First-principles data

r2SCAN+rVV10 predicts that HfTa2Te6 (space group C2/m) has a density of 8.53 g/cm^3, an energy above the lowest-energy combination of other phases of 41 meV atom⁻¹, a cohesive energy (E_coh) of 4.84 eV atom⁻¹ and a total DOS at the Fermi energy of 0.51 per eV per atom.
r2SCAN predicts that the (001) face of Zr2TiN (space group Immm) has a r²SCAN adsorption energy of F of -3.043 eV.